First-principles data

MoSTe, sheet
functional: AM05
remark: doubtful
conduction band minimum below the vacuum level: 3.31 eV

Bi2SeTe2, sheet
functional: HSEsol
conduction band minimum below the vacuum level: 4.55 eV

Bi<sub>4</sub>GeSnTe<sub>8</sub>, 2D form, -1% uniaxial strain along a shortest lattice vector
functional: DFT (PBEsol)
conduction band minimum below the vacuum level: 4.28 eV

As<sub>2</sub>Te<sub>3</sub> (diarsenic tritelluride), 2D form
functional: LDA+SOC
conduction band minimum below the vacuum level: 4.44 eV

Mo2Te3S, sheet
functional: r2SCAN+SOC
remark: doubtful
conduction band minimum below the vacuum level: 3.76 eV

S<sub>8</sub>Sn<sub>3</sub>Zr, 2D form, +1.5% uniaxial strain in its plane, at right angles to a shortest lattice vector
functional: DFT (PBE)
conduction band minimum below the vacuum level: 5.93 eV

Bi<sub>2</sub>GeTe<sub>4</sub>, 2D form, -1% biaxial strain in its plane
functional: DFT (PBEsol)
remark: doubtful
conduction band minimum below the vacuum level: 4.62 eV

GeS (germanium(II) sulfide), 2D form
functional: rev-vdW-DF2
conduction band minimum below the vacuum level: 3.36 eV

GeTe, sheet
functional: DFT (PBEsol)
conduction band minimum below the vacuum level: 3.46 eV

SnSSe, sheet
functional: r2SCAN meta-GGA
remark: doubtful
conduction band minimum below the vacuum level: 5.03 eV

MoS<sub>2</sub> (moly disulfide), 2D form, -0.8% uniaxial strain in its plane, at right angles to a shortest lattice vector
functional: DFT-LDA
conduction band minimum below the vacuum level: 4.17 eV

SnGeHf2O6, sheet, +1% biaxial strain in its plane
functional: PBE0@PBE
remark: doubtful
conduction band minimum below the vacuum level: 1.87 eV